compound; system; functional; remark; result
a-HfO2 surface covered with fluorine at 6.7 atoms/nm²; full inhibitor layer of aniline (bound by aniline → aniline*), 1.19 nm² supercell, coverage of 3.3 molecules/nm²; optB88-vdW//r²SCAN+rVV10; "r2SCAN+rVV10 missed its lab check on layers' densities and losses; one patch of a glass that a learned potential made; the slab has a lower form"; "average reaction energy per molecule -1.46 eV; adsorption reaction energy of the weakest-bound molecule in the layer (negative = exothermic) -1.13 eV"
coincidence interface of Mo(110) with N-terminated WC-type TaN(0001); surface cell ratio 15:14, misorientation 0.4°, ε1 = 1.4% and ε2 = -0.7% in TaN; r2SCAN; an idealized interface; "lowest formation energy of an interfacial Mo vacancy (against bulk Mo) 1.92 eV; lowest formation energy of an interfacial Mo interstitial (against bulk Mo) 1.72 eV"
gas-phase dissociative ionization e⁻ + PH2Et → PHEt + H⁺ + 2 e⁻; -; PBE0-D3(BJ)//ωB97X-D3(BJ); not checked against measurements; 0 K thermochemical limit for the reaction 16.95 eV
Si(111), with one H on each top Si atom; etch step I(g) → I (on the site's own Ge), with the surface's Ge-I parted (the first reaction of I• near the Ge-Si back bond of (*Si)GeI3), 1.15 nm² cell; HSE06-D3(BJ)//r²SCAN+rVV10 with a ωB97M-V cluster correction; "not checked against measurements; without the halogen atom's spin-orbit coupling"; "adsorption energy before reaction (negative if bound) -0.42 eV; product energy with respect to the separated reactants -0.45 eV"